DFT results

| Crystal | Symmetry | System | Method | Remark | Result |
|---|---|---|---|---|---|
| HfSSe | P21/m | - | DFT-LDA | doubtful: it includes the strain energy of another functional's geometry | ΔHf -1.5 eV atom⁻¹ |
| trigonal BaTaSbO6 | P312 | neutral oxygen self-interstitial, 27-atom cell, from the pure elements | MACE-MPA-0 (machine-learned potential) | - | formation energy E_f 1.0 eV |